[ωB97M-V//ωB97X-D3(BJ)] gaseous Ru(cyclo[C(CH2CH2)CHCHCHCH])(EtCp): spin multiplicity M of the ground electronic state = 2
[r2SCAN+rVV10] H-terminated Si(111) (apart from the reaction site), gain peak (mostly the symmetric Ge-H stretch of GeH3 bonded to Si) in the infrared difference spectrum (after less before, reacting groups only, field normal to the surface, 20 cm-1 line width) of the step GeH4(g) → GeH3* + H* (at two neighbouring top atoms (bare Si and bare Si)), 1.2 nm² supercell (remark: the product may have lower forms): harmonic vibrational wavenumber ν̃ = 2121 1/cm